First-principles data

| Formula | Symmetry | System | Functional | Remark | Result |
|---|---|---|---|---|---|
| InGaAlAs₃ | No. 156 | - | LDA | - | E_f -0.31 eV atom⁻¹ |
| TaWN2 | P-6m2 | (11-20) surface, 5.8 Å film | PBEsol | - | DOS near EF (about ±0.2 eV) 0.593 states/eV per atom |
| In2Al3As4Sb | Cm | neutral Al-on-As antisite (site 3 of 4), 30-atom cell | PBE+D4 | doubtful | total spin moment ms of the cell 0.220 μB; largest atomic spin magnetic moment 0.068 μB |
| ordered Hf₀.₂₅Zr₀.₇₅C | No. 221 | neutral missing carbon atom (v_C) (next to 2 Hf and 4 Zr), 32-atom cell | PBEsol | - | DOS near EF (about ±0.4 eV) 0.215 states/eV per atom |